{"formula": "cubic Y₂O₃", "sg": "#206", "case": "zirconium–calcium defect pair (ZrY–CaY), charge -1, spin 1/2, on the Y site with 6 O at a mean 2.28 Å and the Y site with 6 O at a mean 2.28 Å, about C1 symmetry, nucleus: Y with 6 O at 2.24 to 2.39 Å, 3.8 Å from the atom with the most spin", "xc": "hybrid DFT (HSE06)", "remark": "hardly checked against measurements for such a metal; the orbital term is left out, and may be large; the isotropic part lacks core polarization", "isotropic hyperfine constant a of yttrium-89 [MHz]": -14.6, "axial component b of the ⁸⁹Y hyperfine tensor (where A∥ = a + 2b) [MHz]": -2.34}